First-principles data

Crystal & System & Functional & Remark & Polar displacement in the film's middle as a share of the bulk's (along the bulk's direction) [%] & Polar displacement of the cations relative to the anions in the film's middle (in-plane magnitude) [Å] & Polar displacement of the cations relative to the anions in the film's middle (toward the positive face) [Å] \\
\hline
a free-standing (101) film of 8 cation layers cut from polar orthorhombic (Pca21) HfO2 & polar axis c, with 1 × (F⁻ added on the positive face and H⁺ added on the negative face) per 36 Å² cell & r2SCAN+rVV10 & not checked against measurements & 111 & 0.219 & 0.231 \\
unsupported (101) nanosheet comprising 8 cationic layers of orthorhombic Pca21-Hf0.5Zr0.5O2 & polarization along the c axis, alternating Hf/Zr layers, coverage of 5 H2O per 37 Å² on each surface & r2SCAN+rVV10 & not checked against measurements & 58 & 0.171 & 0.063 \\
unsupported (101) nanosheet comprising 8 cationic layers of orthorhombic Pca21-ZrO2 & polar c axis, coverage of 1 NH3 per 37 Å² on each face & r2SCAN+rVV10 & not checked against measurements; it may have no barrier to the lower form; only metastable & 31 & 0.091 & 0.037 \\